Simulation summary

| compound | space group | case | functional | remark | result |
|---|---|---|---|---|---|
| orthorhombic Ba₂CaBi₂ | Cmc2₁, no. 36 | C_Bi defect, site 4a at 0 0.18 0.74 | r2SCAN+rVV10 with HSE06 band edges | - | zero phonon line (hole capture at charge -1) 0.81 eV; relaxation energy (hole capture at charge -1) 0.45 eV; mean phonon energy (hole capture at charge -1) 15 meV; classical barrier to nonradiative capture (hole capture at charge -1) 0.07 eV |
| monoclinic CaV₂O₆ | C2/m, no. 12 | Cl_O defect, site 4i at 0.09 0 0.73 | r2SCAN with HSE06 band edges | - | zero phonon line (hole capture at charge 0) 2.59 eV; relaxation energy (hole capture at charge 0) 0.73 eV; mean phonon energy (hole capture at charge 0) 85 meV; lower bound on the Huang Rhys factor (hole capture at charge 0) 8.6; classical barrier to nonradiative capture (hole capture at charge 0) 1.19 eV; emission peak if radiative (hole capture at charge 0) 1.86 eV |
| coesite (SiO2) | C2/c | F on O's site, site 8f at 0.21 0.46 0.98 | r2SCAN with HSE06 band edges | - | zero phonon line (hole capture at charge 0) 5.29 eV; relaxation energy (hole capture at charge 0) 2.58 eV; mean phonon energy (hole capture at charge 0) 64 meV; lower bound on the Huang Rhys factor (hole capture at charge 0) 40.4; classical barrier to nonradiative capture (hole capture at charge 0) 0.71 eV; emission peak if radiative (hole capture at charge 0) 2.71 eV |
| orthorhombic MgSiP₂ | Pna2₁, no. 33 | Li_Mg defect | r2SCAN with HSE06 band edges | further charges may be stable | zero phonon line (electron capture at charge 0) 2.23 eV; relaxation energy (electron capture at charge 0) 0.31 eV; mean phonon energy (electron capture at charge 0) 39 meV; lower bound on the Huang Rhys factor (electron capture at charge 0) 7.9; classical barrier to nonradiative capture (electron capture at charge 0) 3.01 eV; emission peak if radiative (electron capture at charge 0) 1.92 eV |
| orthorhombic LaMg₂NbN₄ | Pmn2₁, no. 31 | Eu_La defect | r2SCAN with HSE06 band edges | - | zero phonon line (hole capture at charge -1) 2.07 eV; relaxation energy (hole capture at charge -1) 0.37 eV; mean phonon energy (hole capture at charge -1) 63 meV; lower bound on the Huang Rhys factor (hole capture at charge -1) 5.9; classical barrier to nonradiative capture (hole capture at charge -1) 1.96 eV; emission peak if radiative (hole capture at charge -1) 1.70 eV |
| hexagonal MgMoN₂ | P6₃/mmc, no. 194 | Moᵢ defect | r2SCAN with HSE06 band edges | - | zero phonon line (hole capture at charge 0) 0.65 eV; relaxation energy (hole capture at charge 0) 0.17 eV; mean phonon energy (hole capture at charge 0) 41 meV; lower bound on the Huang Rhys factor (hole capture at charge 0) 4.1; classical barrier to nonradiative capture (hole capture at charge 0) 0.34 eV; emission peak if radiative (hole capture at charge 0) 0.48 eV |
| MgO | - | Hf_Mg defect | DD-RSH-CAM | - | zero phonon line (hole capture at charge +1) 6.92 eV; relaxation energy (hole capture at charge +1) 1.39 eV; mean phonon energy (hole capture at charge +1) 82 meV; lower bound on the Huang Rhys factor (hole capture at charge +1) 16.9; classical barrier to nonradiative capture (hole capture at charge +1) 5.49 eV; emission peak if radiative (hole capture at charge +1) 5.53 eV |
| CsNaTe | P4/nmm | Cs vacancy | r2SCAN+rVV10 with HSE06 band edges | further charges may be stable | zero phonon line (electron capture at charge 0) 2.35 eV; relaxation energy (electron capture at charge 0) 0.45 eV; mean phonon energy (electron capture at charge 0) 15 meV; lower bound on the Huang Rhys factor (electron capture at charge 0) 30.4; classical barrier to nonradiative capture (electron capture at charge 0) 2.02 eV; emission peak if radiative (electron capture at charge 0) 1.90 eV |